First-principles data

## rhombohedral GaInZnO4 (No. 160), Sr-for-Ga substitution (Sr(Ga))
DFT (r2SCAN) results
Bader charge of the Sr atom in charge state +1: 1.58 e

## InAl7N8 (Cm), Sr on Al's site, an ordered alloy, on the 2a site with 4 N neighbours at a mean 1.91 Å
DFT (r2SCAN) results
Bader charge of the Sr atom in charge state -1: 1.40 e

## SrF2(111), top Sr atom (originally bonded to 7 F) carrying 1 NH2 (the surface has 1 F fewer), 1.29 nm² cell
r²SCAN+rVV10 results
Sr Bader charge: 1.70 e
sum of the Bader charges of the ligands: -0.81 e
outward displacement of the Sr atom: 0.01 angstrom
smallest bond length linking the strontium atom to the surface: 2.47 angstrom
number of bonds still linking the Sr atom to the surface: 6